{"formula": "BiCu₆O₈", "sg": "Fm3̄m, cubic", "xc": "HSE", "maximum absolute site-projected moment within Cu spheres [μB]": 0.71, "maximum absolute site-projected moment within O spheres [μB]": 0.16, "maximum absolute site-projected moment within Bi spheres [μB]": 0.14}
{"formula": "CoIrTe₆", "sg": "R3̄, rhombohedral", "xc": "r²SCAN", "interband ε_2 at 3 eV": 20, "interband ε_2 at 5 eV": 4.8}
{"formula": "MnFeCo2", "sg": "P4/mmm", "xc": "r²SCAN", "remark": "metallic, and in good metals electrons carry most of the heat", "κ_e at 300 K (Wiedemann–Franz, PBEsol) [W/m-K]": 99, "bulk-to-shear modulus ratio": 1.64, "compressional wave velocity [km s⁻¹]": 6.70, "shear-wave speed c_s [km s⁻¹]": 3.88, "Debye velocity [km s⁻¹]": 4.31, "θ_Debye [K]": 569, "κ_ph,min [W/m-K]": 1.6}
{"formula": "MnFe₆Al₅", "sg": "Cmmm, orthorhombic", "xc": "r²SCAN", "Mn 3d PDOS at E_F (states/eV/Mn atom)": 0.61, "Fe 3d PDOS at E_F (states/eV/Fe atom)": 0.88, "Al 3p PDOS at E_F (states/eV/Al atom)": 0.17}
{"formula": "ZnInSb", "sg": "Pnma, orthorhombic", "xc": "r2SCAN+rVV10", "3d orbital population per Zn atom (occupied states)": 10, "occupied Zn 3d band center relative to the Fermi level [eV]": -7.65, "5s orbital population per In atom (occupied states)": 1.7, "occupied In 5s band center relative to the Fermi level [eV]": -4.32, "5p orbital population per In atom (occupied states)": 1.6, "5s orbital population per Sb atom (occupied states)": 1.7}
{"formula": "Ti₃Pt₄Sb₄", "sg": "I4̄2m, tetragonal", "xc": "r²SCAN", "m_e* [m0]": 1.00}
{"formula": "RaCuS₃", "sg": "P2₁, monoclinic", "xc": "r2SCAN+rVV10", "3d orbital population per Cu atom (occupied states)": 9.6, "occupied Cu 3d band center relative to the Fermi level [eV]": -2.63, "3p orbital population per S atom (occupied states)": 4.8, "occupied S 3p band center relative to the Fermi level [eV]": -2.98}
{"formula": "NiCo3F8", "sg": "P1", "xc": "r2SCAN+U", "volume dependence of the magnetic moment, ∂ln m/∂ln V": 0.06, "B [GPa]": 82.6}
{"formula": "AmHf(BO₃)₂", "sg": "R3̄c, rhombohedral", "xc": "r²SCAN", "Am magnetic moment [μB]": 6.34}
{"formula": "TlMoHCl₆", "sg": "P1, triclinic", "xc": "HSE", "calculated bandgap [eV]": 1.6}
{"formula": "YZn₁₂", "sg": "I4/mmm, tetragonal", "xc": "r²SCAN", "real part ε_1 of the complex permittivity for 633 nm light": 3.9, "imaginary part of the dielectric function at 633 nm": 36}
{"formula": "Y₂Au₃Zn₆", "sg": "P6̄2m, hexagonal", "xc": "r²SCAN", "E_f [eV/atom]": -0.5}
{"formula": "K3BiTa2O9", "sg": "P-3m1", "xc": "r²SCAN", "volume [Å³ per atom]": 13}
{"formula": "Rb₄TlF₅", "sg": "I4, tetragonal", "xc": "r²SCAN", "4p orbital population per Rb atom (occupied states)": 6.0, "occupied Rb 4p band center relative to the valence band maximum [eV]": -8.80, "6s orbital population per Tl atom (occupied states)": 1.8, "occupied Tl 6s band center relative to the valence band maximum [eV]": -2.67, "6p orbital population per Tl atom (occupied states)": 0.5, "occupied Tl 6p band center relative to the valence band maximum [eV]": -2.47}
{"formula": "Sb₂Se", "sg": "C2/m, monoclinic", "xc": "r2SCAN+rVV10", "width of the hyperbolic frequency range [eV]": 0.00, "mean interband ε″ (800–2500 nm)": 28}
{"formula": "LaPdZn₁₁", "sg": "C2/m, monoclinic", "xc": "r²SCAN", "reflectance at 450 nm [%]": 66, "reflectance at 550 nm [%]": 68, "reflectance at 633 nm [%]": 66, "reflectance at 650 nm [%]": 66}